Computed values

DFT (r2SCAN) predicts that SnMnTlKI6 (space group R3, rhombohedral) has a net spin moment of 0.50 μB/atom.